Within DFT-r2SCAN, tetragonal Al4Cu15Ge in P4/mmm is found to have a real part of the dielectric function at 633 nm of -12 and an imaginary dielectric function ε_2(633 nm) of 5.0.
rhombohedral Bi3Sn in R-3m was studied in r2SCAN+rVV10, where its real part of the dielectric function at 633 nm equals -34 and its imaginary dielectric function ε_2(633 nm) equals 33.